Compound, Symmetry, System, Functional, Remark, Result
Mn2GaAl, Pmmm, -, PET-OMat-S (machine-learned potential), -, incompressibility 125 GPa
Ta2O5, Cmmm, "N substituting for O (site 3 of 3), 1 in 20", DFT (PBE), -, substitution energy E_sub 4.56 eV
ScAlN2(10-10), R-3m, 4.4 Å film, PET-OMat-S (machine-learned potential), -, surface formation energy 2.48 J/m2
Mo3WS4Te4, -, two-dimensional crystal, PET-MAD-S 1.6 (machine-learned potential), -, E_f -0.53 eV atom⁻¹
InAlN2, P3m1, "(11-20) surface, 6.7 Å film", DFT (PBE), -, electron affinity χ 4.31 eV
GaAlB2N4, P3m1, "(11-20) surface, 5.8 Å film", optB88-vdW, doubtful: it includes the strain energy of another functional's geometry, surface formation energy 0.55 J/m2
InAl3, -, "(0001)-oriented film, about 8 Å thick, with Cd for the outermost In", RPBE, doubtful, N(E) within ~0.2 eV of EF 0.558 states/eV per atom
BaAg2SnSe4, I222, "neutral Va(Ba), 32-atom cell, from the pure elements", PBE+D3(BJ), doubtful: it includes the strain energy of another functional's geometry, ΔEf 5.97 eV